{"formula": "H-adsorbed β-Ga2O3(010) (rearranged, initially bare, 10.2 atoms/nm²)", "case": "surface unit cell of 1.37 nm²", "xc": "r2SCAN+rVV10", "remark": "a rebuilt layer, which a real surface needn't reach; from a provisional projection", "average ICOHP of the H-Ga bonds for added H coordinated to 1 Ga [eV]": -6.22, "average H–Ga ICOBI of added H atoms coordinated to 1 Ga": 0.85}